formula, space group, method, remark, highest-frequency Γ mode without LO–TO splitting [cm-1]
trigonal LiYSeTe, P3m1, PET-MAD-S 1.6 (machine-learned potential), without LO-TO splitting, 346